Computed values

magnesium indium selenide (Mg2In2Se5) [P-3m1] / r2SCAN+rVV10 / average net Bader charge per Mg atom 1.68 e / average net Bader charge per In atom 1.12 e / average net Bader charge per Se atom -1.12 e
La6RuIr2Pd intermetallic [R3] / r2SCAN meta-GGA / N(E_F) including spin-orbit coupling 0.48 per eV per atom